A Fe dopant on a W site in TaWCo6 [P4/mmm] (1-in-4 replacement) was studied in SevenNet-l3i5 (machine-learned potential), where its substitution energy equals -0.30 eV.